{"compound": "hafnium tantalum carbide HfTaC2", "space_group": "R-3m", "system": "neutral tantalum on the hafnium site, supercell size: 32 atoms, reference: pure elements", "method": "PET-MAD-S 1.6 (machine-learned potential)", "formation energy [eV]": 0.78}
{"compound": "ilmenite potassium metaantimonate(11-20) slab", "system": "film thickness 10.8 Å", "method": "PBE", "ionization energy [eV]": 6.39}
{"compound": "C1 Cs1 N1 S1", "system": "(100)-cut slab, thickness ≈ 8 Å, Te substituted for the outermost S", "method": "PBE+D3(BJ)", "electron affinity [eV]": 1.49}
{"compound": "thallium indium gallium carbide Tl3InGa2C3", "space_group": "P-62m", "system": "(10-10)-oriented surface, film thickness 16.0 Å", "method": "PBEsol", "mean distance to the nearest neighbour [Å]": 2.346, "distance between the film's outermost nuclei [Å]": 16.06, "shortest distance between two atoms [Å]": 1.922}
{"compound": "C49 TiSi2", "space_group": "Cmcm", "system": "(001) surface, 7.1 Å film", "method": "revPBE", "remark": "doubtful: it includes the strain energy of another functional's geometry", "surface energy [J/m2]": 1.52}
{"compound": "Ag-In-Sn compound Ag2InSn", "space_group": "P21/m", "method": "PBEsol", "lattice constant a [Å]": 5.734, "lattice constant b [Å]": 4.804, "lattice constant c [Å]": 6.084, "density [g/cm³]": 8.921, "mean distance to the nearest neighbour [Å]": 2.875, "β of the conventional cell [°]": 93.69}
{"compound": "Sn2GeSi9", "space_group": "P31m", "method": "PBE", "volume [Å³/atom]": 23.0}
{"compound": "Co-Cu-Al compound CoCuAl2", "space_group": "P4/mmm", "method": "vdW-DF-cx", "density of states within about 0.2 eV of the Fermi level [states/eV per atom]": 0.433, "mean Fermi velocity [10⁵ m/s]": 5.020, "spin polarisation near the Fermi level [%]": -0.31, "largest spin moment on one atom [μB]": 0.411}
{"compound": "Ge2 Pb1 Si1", "space_group": "P1", "system": "neutral hydrogen in an interstitial position, 32-atom supercell", "method": "r2SCAN", "remark": "doubtful", "density of states within about 0.4 eV of the Fermi level [states/eV per atom]": 0.135}
{"compound": "potassium yttrium sulfide KYS2", "space_group": "R-3m", "system": "(11-20)-oriented surface, film thickness 6.1 Å", "method": "PBE", "electron affinity [eV]": 2.46}
{"compound": "Ti2NCl", "space_group": "P-3m1", "system": "(10-10) surface, 10.5 Å film", "method": "PBE", "work function [eV]": 3.73}
{"compound": "Ti-Ru-Cu compound Ti2RuCu", "space_group": "P4/mmm", "system": "(110)-oriented surface, film thickness 8.6 Å", "method": "rev-vdW-DF2", "work function [eV]": 4.48}
{"compound": "Hf2TiC3", "space_group": "Immm", "method": "PET-OMat-S (machine-learned potential)", "formation energy [eV/atom]": -0.92}
{"compound": "B2 C4 Li1(010) slab", "space_group": "Amm2", "system": "film thickness 3.9 Å", "method": "PBEsol", "mean distance to the nearest neighbour [Å]": 1.511, "distance between the film's outermost nuclei [Å]": 2.370, "shortest distance between two atoms [Å]": 1.391}
{"compound": "2H-WTe2", "space_group": "P63/mmc", "system": "sheet, 2 layers", "method": "rSCAN", "electron affinity [eV]": 3.69}
{"compound": "cubic cadmium difluoride(111) slab", "system": "film thickness 19.0 Å", "method": "PBE", "ionization energy [eV]": 8.26, "experimental value": "CdF2 (Fm-3m): ionisation energy 11.7 eV (photoemission threshold, Ar-sputtered and annealed surface, UPS)"}
{"compound": "ordered GeS0.25Te0.5Se0.25", "system": "two-dimensional structure", "method": "revTPSS", "remark": "doubtful: it includes the strain energy of another functional's geometry", "energy of mixing from Ge4SSe3 and Ge4STe3 as such sheets [meV/atom]": 3.208}
{"compound": "magnesium cadmium zinc oxide MgCdZnO3", "space_group": "Cm", "system": "neutral vacant cadmium site (site 1 of 2), 36-atom supercell", "method": "PBE", "net spin moment of the cell [μB]": 2, "largest spin moment on one atom [μB]": 0.321}
{"compound": "Ag1 Cu1 I1 Li1 S3 Te1", "space_group": "P1", "method": "r2SCAN", "mean electron effective mass [m_e]": 0.41}
{"compound": "As1 Ga3 P1 Sb1(11-20) slab", "space_group": "P3m1", "system": "film thickness 4.0 Å", "method": "LDA", "surface energy [J/m2]": 0.59}
{"compound": "C8 Mo1 Nb1 Ta2 Ti4", "space_group": "Pm", "method": "LDA", "remark": "doubtful: it includes the strain energy of another functional's geometry", "energy of mixing from Ti2TaNbC4 and Ti2TaMoC4 in the R3m structure [meV/atom]": -0.349}
{"compound": "Y-Nb-V-Sn compound YNb2V4Sn6", "space_group": "C222", "method": "r2SCAN", "density of states within about 0.4 eV of the Fermi level [states/eV per atom]": 0.534, "energy of mixing from YNb6Sn6 and YV6Sn6 in the P6/mmm structure [meV/atom]": 16.47}
{"compound": "ordered Hf0.25Zr0.75O2", "space_group": "P1", "system": "neutral hafnium on the zirconium site (site 3 of 3), 36-atom supercell", "method": "HSE06@PBE", "calculated widest gap near the Fermi level [eV]": 5.640, "calculated gap between filled and empty levels [eV]": 5.640}
{"compound": "Mo3CrN4", "space_group": "P-3m1", "system": "neutral Mo vacancy (site 1 of 2), 32-atom cell, from the pure elements", "method": "PBEsol", "remark": "doubtful", "formation energy [eV]": 1.77}